First-principles data

methylated amorphous SiO2 (a model of SiOCH), with 2.8 Si-CH3 and 1.4 OH per nm², reaction Ru(tmm)(CO)3 → Ru(tmm)(CO)2* + CO (Ru(tmm)(CO)3 = tricarbonyl(trimethylenemethane)ruthenium) at a full inhibitor layer of HCOOH (bound by HCOOH + OH* → CHO2* + H2O; 1.4 per nm²), less one molecule per cell,, 1.45 nm² cell
functional: r2SCAN+rVV10
remark: an unconfirmed saddle; one patch of a glass that a learned potential made; the slab may have a lower form
reacting Ru-O distance at the transition state: 2.70 Å
reacting Ru-C distance at the transition state: 2.79 Å